Computed values

amorphous Lu48Zr45Ta7 oxide by r²SCAN+rVV10 (remark: a learned potential made the glass) => specific heat capacity in the harmonic approximation at 100 K 0.141 kJ/(kg K), specific heat capacity in the harmonic approximation at 150 K 0.209 kJ/(kg K), specific heat capacity in the harmonic approximation at 200 K 0.261 kJ/(kg K), specific heat capacity in the harmonic approximation at 250 K 0.299 kJ/(kg K), specific heat capacity in the harmonic approximation at 300 K 0.326 kJ/(kg K), specific heat capacity in the harmonic approximation at 400 K 0.360 kJ/(kg K)
glassy Ti$_{3}$Al by r2SCAN meta-GGA (remark: a learned potential made the glass; some cells are partly ordered) => specific heat capacity in the harmonic approximation at 500 K 0.564 kJ/(kg K), specific heat capacity in the harmonic approximation at 600 K 0.570 kJ/(kg K)
In$_{18.9}$Hf$_{11.3}$Ga$_{7.5}$O$_{62.3}$ glass by r²SCAN+rVV10 (remark: a learned potential made the glass) => specific heat capacity in the harmonic approximation at 500 K 0.394 kJ/(kg K), specific heat capacity in the harmonic approximation at 600 K 0.406 kJ/(kg K)
amorphous Al60Si40 oxynitride with 8% N by r²SCAN+rVV10 (remark: a learned potential made the glass) => specific heat capacity in the harmonic approximation at 500 K 0.995 kJ/(kg K), specific heat capacity in the harmonic approximation at 600 K 1.05 kJ/(kg K)
In$_{34}$Mg$_{7.5}$O$_{58.5}$ glass by r²SCAN+rVV10 (remark: a learned potential made the glass) => specific heat capacity in the harmonic approximation at 100 K 0.171 kJ/(kg K), specific heat capacity in the harmonic approximation at 150 K 0.254 kJ/(kg K), specific heat capacity in the harmonic approximation at 200 K 0.317 kJ/(kg K), specific heat capacity in the harmonic approximation at 250 K 0.362 kJ/(kg K), specific heat capacity in the harmonic approximation at 300 K 0.393 kJ/(kg K), specific heat capacity in the harmonic approximation at 400 K 0.432 kJ/(kg K)
glassy nickel-platinum-boron-phosphorus (44 at.% Ni, 31 at.% Pt, 18 at.% B and 7 at.% P) by r2SCAN meta-GGA (remark: a learned potential made the glass) => specific heat capacity in the harmonic approximation at 100 K 0.149 kJ/(kg K), specific heat capacity in the harmonic approximation at 150 K 0.191 kJ/(kg K), specific heat capacity in the harmonic approximation at 200 K 0.217 kJ/(kg K), specific heat capacity in the harmonic approximation at 250 K 0.233 kJ/(kg K), specific heat capacity in the harmonic approximation at 300 K 0.244 kJ/(kg K), specific heat capacity in the harmonic approximation at 400 K 0.256 kJ/(kg K)
Al$_{22.2}$B$_{20.5}$O$_{43.5}$N$_{13.7}$ glass by r²SCAN+rVV10 (remark: a learned potential made the glass) => specific heat capacity in the harmonic approximation at 500 K 1.11 kJ/(kg K), specific heat capacity in the harmonic approximation at 600 K 1.19 kJ/(kg K)
Al$_{23.6}$Ca$_{16.1}$B$_{7.6}$O$_{32.7}$N$_{20.1}$ glass by r²SCAN+rVV10 (remark: a learned potential made the glass) => specific heat capacity in the harmonic approximation at 500 K 0.962 kJ/(kg K), specific heat capacity in the harmonic approximation at 600 K 1.01 kJ/(kg K)
germanium-arsenic-selenium glass (38 at.% Ge, 28 at.% As and 34 at.% Se) by r²SCAN+rVV10 (remark: a learned potential made the glass) => specific heat capacity in the harmonic approximation at 500 K 0.324 kJ/(kg K), specific heat capacity in the harmonic approximation at 600 K 0.326 kJ/(kg K)
La$_{10.9}$Zr$_{10.9}$Y$_{7.1}$Ta$_{6.3}$O$_{64.7}$ glass by r²SCAN+rVV10 (remark: a learned potential made the glass) => specific heat capacity in the harmonic approximation at 500 K 0.426 kJ/(kg K), specific heat capacity in the harmonic approximation at 600 K 0.438 kJ/(kg K)
a-SiCN:H (30 at.% Si, 17 at.% C, 5 at.% N and 48 at.% H, mass density 2.214 g cm⁻³) by r²SCAN+rVV10 (remark: a learned potential made the glass) => specific heat capacity in the harmonic approximation at 100 K 0.236 kJ/(kg K), specific heat capacity in the harmonic approximation at 150 K 0.416 kJ/(kg K), specific heat capacity in the harmonic approximation at 200 K 0.595 kJ/(kg K), specific heat capacity in the harmonic approximation at 250 K 0.768 kJ/(kg K), specific heat capacity in the harmonic approximation at 300 K 0.925 kJ/(kg K), specific heat capacity in the harmonic approximation at 400 K 1.18 kJ/(kg K)
Hf$_{22.6}$Si$_{9.1}$Al$_{2}$O$_{66.3}$ glass by r²SCAN+rVV10 (remark: a learned potential made the glass) => specific heat capacity in the harmonic approximation at 100 K 0.131 kJ/(kg K), specific heat capacity in the harmonic approximation at 150 K 0.197 kJ/(kg K), specific heat capacity in the harmonic approximation at 200 K 0.251 kJ/(kg K), specific heat capacity in the harmonic approximation at 250 K 0.293 kJ/(kg K), specific heat capacity in the harmonic approximation at 300 K 0.325 kJ/(kg K), specific heat capacity in the harmonic approximation at 400 K 0.370 kJ/(kg K)